Computed values

r2SCAN with HSE06 band edges gives interstitial C in zinc-blende CdS (F-43m) (remark: a lower state may be missing) a (1+/0) level relative to the valence band maximum of 1.49 eV and a (1+/0) level's depth below the conduction band minimum of 0.61 eV.
HSE06 on r2SCAN geometries predicts that an O atom (bonded to 1 Ga and 2 Zn; to 1 Ga and 3 Zn without the defect; 1.49 Å from the defect) at interstitial H (charge +1; as a hydroxyl; nearest metals Ga at 2.3 Å, Ga at 2.3 Å, Zn at 2.4 Å, Zn at 2.5 Å and In at 2.6 Å) in amorphous indium gallium zinc oxide with an atomic ratio of In:Ga:Zn = 2:2:1 (remark: such values missed their lab check; a learned potential made the glass; includes a lasting rearrangement of the glass; the sign means little, as η is near 1) has a ¹⁷O quadrupolar coupling constant C_Q of -3.54 MHz.
r2SCAN+rVV10 gives the reaction O-H* + HfCp2Cl2 → O-Hf(C5H5)Cl2* + CpH (HfCp2Cl2 = dichlorobis(cyclopentadienyl)hafnium) on non-crystalline Ta2O5 with 4.7 surface OH groups per square nanometer (1.27 nm² cell) (remark: one patch of a glass that a learned potential made; the slab has a lower form) an interatomic distance across the newly formed Hf–O bond in the relaxed product of 1.90 Å.
r²SCAN gives a periodically ordered alloy containing 1 C_Si per 8 Si lattice sites in silicon (Fd-3m) (neutral Si7C cell of symmetry P-43m, in shear on (111) along [11-2], other stresses relaxed) a relative volume change at 21% shear strain of -1.8 %, a relative volume change at 24.5% shear strain of -2.4 %, a relative volume change at 26.5% shear strain of -2.8 %, a relative volume change at 28% shear strain of -3.2 % and a relative volume change at 31.5% shear strain of -4.2 %.
rev-vdW-DF2 predicts that a layer of Br(ads) on N-terminated ε-TaN(10-11) (1.12 nm² cell) has a work function Φ at 4.5 nm⁻² of 4.95 eV, an average Bader charge per adsorbate at a coverage of 4.5 nm⁻² of -0.53 e, a work function Φ at 5.4 nm⁻² of 5.24 eV, an average Bader charge per adsorbate at a coverage of 5.4 nm⁻² of -0.50 e, a work function Φ at 6.3 nm⁻² of 5.34 eV and an average Bader charge per adsorbate at a coverage of 6.3 nm⁻² of -0.49 e.
harmonic transition-state theory on rev-vdW-DF2 gives the reaction SiI2N(C(CH3)(NCH3))(CH3)* → SiIN(C(CH3)(NCH3))(CH3)* + I* on Si-terminated MnP-type RhSi(011) (axes b < a < c) (remark: this method missed its lab check on barriers; the saddle has no imaginary mode on a rigid slab) a base-10 logarithm of the forward reaction rate constant in s⁻¹ at 200 °C of 12.3, a base-10 logarithm of the forward reaction rate constant in s⁻¹ at 300 °C of 12.3, a base-10 logarithm of the forward reaction rate constant in s⁻¹ at 400 °C of 12.3 and a base-10 logarithm of the per-site reverse rate constant in s⁻¹ at 300 °C and unit coverages of 6.7.
r2SCAN ΔSCF on r2SCAN+rVV10 geometries gives a C atom (in C5H7O2; bonded to O and 2 C; one of 2 alike) of reacted acetylacetone (enol) (split into C5H7O2 (on Hf) and H (on O)) on OH-terminated m-HfO2(-111) (terminal OH: 2.3 nm⁻², bridging OH: 2.3 nm⁻²) (coverage 0.76 per nm²) (remark: its lab check passed, but had no case like this; other products may be lower; less sure, as electrons probably drifted into a level that the hole pulls down) a C 1s binding energy (referenced to the vacuum level of the adsorbate-free surface, calibrated to one measured line) of 292.25 eV.
ωB97M-V//ωB97X-D3(BJ) predicts that gaseous RuHCl (name: chlorohydridoruthenium) (remark: the singlet is spin-contaminated, so the true gap may differ much; a ground state's spin is unsure) has an E_el(S = 0) − E_el(S = 2) of 0.28 eV.
r2SCAN+rVV10 gives one Kr atom in sp²-hybridized amorphous BN (at one cell's bottleneck, in a ring of 7 B and 7 N atoms, centred 0.92 Å from the nearest atom of the undisturbed glass, closest contact Kr to B 1.93 Å, at the transition state) (remark: the glass is a bond-switching model; bonds of the glass change) a Bader effective charge of krypton of 0.02 e, a maximum atomic displacement of the glass of 2.39 Å, a glass strain energy of 4.65 eV and a host distortion energy retained after the gas is removed of 2.88 eV.
scalar-relativistic r2SCAN predicts that an isolated pair of neutral Ti and Sr atoms (lowest electronic state found, relative to the separate atoms) (remark: not checked against measurements; r2SCAN's free Ti atom has a configuration that isn't the lowest in CCSD(T)) has an interaction energy ΔE_int at 1.5 Å of 16.45 eV, an interaction energy ΔE_int at 1.6 Å of 10.87 eV, an interaction energy ΔE_int at 1.8 Å of 4.780 eV, an interaction energy ΔE_int at 2 Å of 1.907 eV, an interaction energy ΔE_int at 2.2 Å of 0.607 eV and an interaction energy ΔE_int at 2.4 Å of -0.026 eV.
PBEsol + Landauer transport predicts that about 10 Å of melt-quenched TaN sandwiched between fcc Rh(111) contacts (the lowest in energy of 3 small samples, listed from the bottom up, close-packed rows parallel, the two leads twinned) (remark: the same calculation in r2SCAN missed its lab check on sharp joins of pure metals; a learned potential made the glass; the film is partly ordered) has a specific resistance of 5.19 fΩ m², a mean electron reflection probability of 91.9 % and a G/A (Landauer) of 0.1772 ×10¹⁵ S/m².
rev-vdW-DF2 predicts that the reaction WCl5(g) → W(s) + 5/2 Cl2(g) (remark: this method missed its lab check, putting depositions too far uphill) has an electronic energy of reaction of 5.00 eV, a thermodynamic driving force as ΔG of reaction at 200 °C, each gas at 1 bar of 4.12 eV, a thermodynamic driving force as ΔG of reaction at 300 °C, each gas at 1 bar of 3.95 eV and a thermodynamic driving force as ΔG of reaction at 400 °C, each gas at 1 bar of 3.78 eV.
scalar-relativistic Hartree-Fock predicts that the Te–Bi pair (neutral atoms, isolated) (lowest electronic state found, spin-unrestricted) (remark: unlike r2SCAN's) has a N_α − N_β at R = 0.6 Å of 3, a N_α − N_β at R = 0.7 Å of 3 and a N_α − N_β at R = 0.8 Å of 5.
PBE0-D3(BJ)/SMD//B3LYP-D4 predicts that the aqueous cleavage of the Si-N bond of Si(SiH3)(NH2)2-NHSiH3 (a cluster model of silicon-rich nitride) by H3PO4 (3 further explicit waters, etchant at 1 mol/L, associative path) (remark: this method missed its lab check) has a ΔG(separated reactants → reactant complex) at 25 °C of -11.9 kJ/mol, a free energy of intermediate 1 (adduct) at 25 °C with respect to the separated reactants of -63.3 kJ/mol, a Gibbs free energy change from the isolated reactants to the second transition state (involving 2 H transfers) at 25 °C of -31.1 kJ/mol, a ΔG of the second intermediate vs. separated reactants (adduct, 25 °C) of -39.2 kJ/mol, a Gibbs energy ΔG of transition state 3 (involving 3 hydrogen transfers) at 25 °C referenced to the reactants at infinite separation of -4.9 kJ/mol and an Int3 adduct free energy vs. free reactants (25 °C) of -42.4 kJ/mol.
binary-encounter-Bethe (BEB) theory on Hartree-Fock orbitals with an ωB97M-V threshold predicts that gaseous 4-NCC6H4NH2 (name: 4-aminobenzonitrile) (remark: not checked against measurements) has an electron-impact total ionization cross section (TICS) at 70 eV of 16.6 Å², an electron-impact total ionization cross section (TICS) at 100 eV of 16.4 Å², an electron-impact total ionization cross section (TICS) at 200 eV of 13.2 Å², an electron-impact total ionization cross section (TICS) at 500 eV of 7.88 Å² and an electron-impact total ionization cross section (TICS) at 1000 eV of 4.81 Å².
r²SCAN predicts that the Σ = 3 (110)/(114)[1-10] asymmetrical tilt boundary in CsCl-type RhAl (remark: not checked against measurements) has an ideal work of separation of 3.05 J/m².